Calculated properties

compound  symmetry  case  measured  method  remark  CBM depth below vacuum [eV]
InGaTe5  No. 82  (100) facet, d_slab = 4.0 Å  -  RPBE  -  4.7
monoclinic GaAlO3  -  (100) facet, d_slab = 11.9 Å  -  DFT-PBE  -  4.0
InAlO3  No. 9  (010) facet, d_slab = 12.3 Å  -  HSE06@PBE  -  4.2
m-ZrO2  -  (010) facet, d_slab = 5.2 Å  ZrO2 (phase not stated): electron affinity 2.5 eV  HSE06@PBE  -  1.4
YCl3  C2/m  sheet, 2 layers  -  HSE06@PBE  -  2.9
SiGe2N4  No. 11  (010) facet, d_slab = 4.5 Å  -  PBE0@PBE  -  4.7
FeB-type LaSi  No. 62  (010) facet, d_slab = 4.0 Å  -  DFT-r2SCAN  -  2.2
GaAl2As3  -  (010) film, about 12 Å thick ({110} on the underlying cubic axes)  -  DFT-PBE  -  4.1
InS  P63/mmc  sheet, 3 layers  -  DFT (LDA)  -  5.1
Ge4P2BrCl  -  sheet  -  DFT-PBEsol  doubtful  4.2
Bi2Sb2SeS3Te2  -  2D form  -  DFT-PBEsol  -  4.8
SnSb2Te4  No. 166  2D form, 2-layer slab  -  DFT-PBE  -  4.4
cubic CdS  No. 216  (110) facet, d_slab = 6.2 Å  CdS (wurtzite, P63mc): electron affinity 4.73 eV  PW91  -  4.0
CsCNS  -  (100) surface slab, ca. 8 Å thick  -  RPBE+D3  -  1.4
MnBi2S4  R-3m  sheet, 1 layer  -  DFT (LDA)  -  4.9
Sb2S3  Pnma  sheet, 3 layers  -  HSE06@PBE  doubtful: the step to a band edge, which was taken from another method's bands, may not hold here  4.0
KF  Fm-3m  (001) surface, 10.6 Å film  -  PBE+D3  -  0.8
GeSi2  P-3m1  (11-20) surface, 5.8 Å film, hydrogen-capped  -  DFT-PBEsol  -  3.4
Li4C2PN3  No. 38  (110) facet, d_slab = 8.0 Å  -  HSE06@PBE  -  1.5
WSSe  -  2D form  -  DFT-PBEsol  doubtful  4.0
NaI  -  (110) surface slab, ca. 11 Å thick  -  DFT-PBEsol  -  2.4
Pb2STe  No. 166  (11-20) facet, d_slab = 8.9 Å  -  LAK  -  3.3
1T-HfSe2  No. 164  2D form, 5-layer slab  -  DFT-PBE  -  5.1
thortveitite-type Cd2As2O7  C2/m  (110) surface, 5.5 Å film  -  r2SCAN+rVV10  -  5.2
wurtzite InAs  P63mc  (10-10) surface, 14.9 Å film  InAs (zincblende, F-43m): electron affinity 4.9 eV (298 K)  DFT-r2SCAN  -  4.4
wurtzite SiC  -  (10-10) facet, hydrogen-terminated film, 13.4 Å thick  -  RPBE  -  2.2
GaAl2PAs2  Imm2  (010) surface, 6.0 Å film  -  DFT-PBE  -  4.9
Ge3SSeTe  No. 156  (11-20) facet, d_slab = 4.0 Å  -  DFT-PBE  -  3.8
CsGeBr2Cl  No. 8  (010) facet, d_slab = 8.0 Å  -  rSCAN  -  2.8
cubic diamond (C)  -  (111) facet, hydrogen-terminated film, 12.4 Å thick  -  DFT-r2SCAN  -  0.4
HPbOBr  Pnma  (100) surface, 10.9 Å film  -  LAK  -  3.4
InSb  -  (110) facet, d_slab = 13.9 Å  electron affinity 4.59 eV (single crystal, (110) face, photoelectric threshold minus gap)  DFT (LDA)  -  4.1